{"formula": "Sn2GeSi", "sg": "P-4m2", "case": "under 2 GPa", "xc": "SOGGA", "volume [Å^3/atom]": 26.5}
{"formula": "Sr3SSe2", "sg": "P-3m1", "case": "at 2 GPa", "xc": "r2SCAN meta-GGA", "softest optical mode frequency at q = 0 (negative if unstable) [cm⁻¹]": 85.79, "average ε∞": 4.638, "orientationally averaged refractive index in the long-wavelength limit": 2.154, "extraordinary minus ordinary refractive index": -0.002}
{"formula": "Al4NSb3", "sg": "I-42m", "case": "uniaxial strain ε = +1.5% along [110]", "xc": "HSE03+SOC", "calculated lowest direct bandgap [eV]": 0.622, "E_strained − E_unstrained [meV/atom]": 1.645, "uniaxial tensile stress (negative in compression) [GPa]": 1.524}
{"formula": "Co2Zn2Si", "sg": "P-3m1", "xc": "GGA-PBEsol", "ΔHf [eV/atom]": -0.23}
{"formula": "La4SnGe3", "sg": "Cm", "case": "-3% biaxial strain parallel to (010)", "xc": "r2SCAN meta-GGA", "volume [Å^3/atom]": 27.4}
{"formula": "NbZn2Ga", "sg": "P4/mmm", "xc": "SevenNet-l3i5 (machine-learned potential)", "ΔHf [eV/atom]": -0.28}
{"formula": "YRuSi", "sg": "P4/nmm", "xc": "HSE06 hybrid DFT", "incompressibility [GPa]": 110}
{"formula": "CdAt3", "sg": "C2", "xc": "TM", "me* [m₀]": 0.25}
{"formula": "Sr2Au2SSeF2", "sg": "P4mm", "xc": "r2SCAN meta-GGA", "softest optical mode frequency at q = 0 (negative if unstable) [cm⁻¹]": -104.1}
{"formula": "YTiInGa", "sg": "F-43m", "xc": "r2SCAN meta-GGA", "remark": "not the ground state", "net magnetic moment μ [Bohr magnetons per atom]": 0.46}
{"formula": "InGa4Bi5", "sg": "I-4m2", "xc": "r2SCAN meta-GGA", "softest optical mode frequency at q = 0 (negative if unstable) [cm⁻¹]": 26.32}
{"formula": "NaRhS2", "sg": "P-3m1", "case": "uniaxial strain ε = +2% along [11-20]", "xc": "GGA-PBEsol", "E_strained − E_unstrained [meV/atom]": 2.719, "uniaxial tensile stress (negative in compression) [GPa]": 2.510}